Calculated properties

Compound & Symmetry & System & Theory & Remark & (−1/0) level relative to the valence band maximum [eV] \\
\hline
C & Fd$\bar{3}$m, #227 & tin–arsenic complex ($\mathrm{Sn_{C}}$–$\mathrm{As_{C}}$) & DFT-r2SCAN & As_C–Sn_C(0) may not be converged; As_C–Sn_C(-1) may not be converged; at or just beyond a band edge in HSE06 & 4.59 \\